Simulation summary

PdRuIr2Te8 (P-1), (10-1) surface by r2SCAN+rVV10 → surface energy 0.72 J/m²
CeIn(BO3)2 (R-3), (10-14) surface by r²SCAN → surface energy 0.79 J/m²
LiCu2SbS4(101) (No. 82) by r2SCAN+rVV10 (remark: may be polar) → surface energy 0.73 J/m²
LaRu2B2(110) (No. 70) by r2SCAN+rVV10 → surface energy 2.06 J/m²
Cu24Al7Sb(001) (No. 44) by r²SCAN → surface energy 1.33 J/m²
Y8AlSi2O16(AsO4) (P1), (10-1) surface by r²SCAN → surface energy 0.85 J/m²
Ba10CuB5N12 (P42/m), (110) surface by r²SCAN (remark: may be polar) → surface energy 0.67 J/m²
NiIrP6(001) (No. 59) by r²SCAN → surface energy 1.01 J/m²
Mg5O4Te(061) (No. 63) by r²SCAN → surface energy 0.62 J/m²
Cs2C14Te3 (P-1), (001) surface by r2SCAN+rVV10 → surface energy 0.18 J/m²
LiTa5Os4(001) (No. 12) by r²SCAN → surface energy 2.55 J/m²
Ba24SbN7F24(20-1) (No. 8) by r²SCAN (remark: may be polar) → surface energy 0.27 J/m²
PdS2O7 (palladium(II) disulfate) (No. 63), (110) facet by r2SCAN+rVV10 → surface energy 0.17 J/m²
FeCo2BeSi2(100) (No. 65) by r²SCAN → surface energy 1.99 J/m²
Zr3Ni (Pnma), (210) surface, no spin by r²SCAN → surface energy 1.82 J/m²
niobium germanium carbide MAX phase(10-12) by r2SCAN+rVV10 → surface energy 2.50 J/m²